{"compound": "α-cristobalite SiO2(101) with 4.9 single silanols per nm²", "system": "O atom (in Cl3H2HfO3Sn; bonded to H, Sn and Hf) of the adsorbed product of the step Sn-O-H* + HfCl4 → Sn-O-HfCl3* + HCl (earlier: SnCl4 binds at O-H and loses Cl as HCl, then H2O replaces the grafted group's Cl with OH, releasing HCl (three times)), coverage 0.61 per nm²", "method": "PBEsol ΔSCF on r2SCAN+rVV10 geometries", "remark": "its lab check passed, but had no case like this; the product may have lower forms", "binding energy Eb of the oxygen 1s level with respect to the vacuum level of the surface without adsorbates (calibrated to one measured line) [eV]": 538.51, "O 1s binding energy shift relative to the substrate peak [eV]": 0.56}
{"compound": "NH adlayer on the Co/Si-terminated CoSi(100) surface", "system": "lateral cell area: 1.17 nm²", "method": "rev-vdW-DF2", "remark": "not checked against measurements; the surface itself rearranges", "mean energy of formation per adsorbate from NH3(g) and H2(g) at 17.9 per nm² [eV]": 0.57, "mean energy of formation per adsorbate from NH3(g) and H2(g) at 20.5 per nm² [eV]": 0.69}
{"compound": "YRuB2", "space_group": "Pnma", "system": "r²SCAN geometry, b < a < c setting", "method": "r2SCAN + SOC + Boltzmann transport with a constant mean free path", "remark": "not checked against measurements", "orbital contribution to the transverse MR ratio (3-axis avg., B·λ = 100 T·nm) [%]": 2.6, "orbital contribution to the transverse MR ratio (3-axis avg., B·λ = 1000 T·nm) [%]": 77, "orbital Δρ/ρ (B ∥ I, three-axis average, Bℓ = 100 T nm) [%]": 0.85, "orbital Δρ/ρ (B ∥ I, three-axis average, Bℓ = 1000 T nm) [%]": 16}
{"compound": "zircon-type hafnium orthosilicate", "system": "complex formed by an O vacancy defect and a H interstitial defect, charge -2, spin 1/2, about C1 symmetry, nucleus: Hf with 1 H at 2.02 Å and 7 O at 2.09 to 2.33 Å, 3.13 Å from the atom with the most spin", "method": "HSE06", "remark": "hardly checked against measurements for such a metal; the orbital term is left out, and may be large; the isotropic part lacks core polarization", "isotropic hyperfine coupling constant of ¹⁷⁷Hf [MHz]": 72.0, "¹⁷⁷Hf dipolar HFC A_dip (A∥ = A_iso + 2A_dip) [MHz]": 7.72}